Calculated properties

| formula | symmetry | functional | remark | hole eff. mass (directional harmonic avg.) [m_0] |
|---|---|---|---|---|
| Mg4CdHgTe6 | P1 | r²SCAN | - | 0.365 |
| KN2V | Fd-3m | SG4 | doubtful | 0.263 |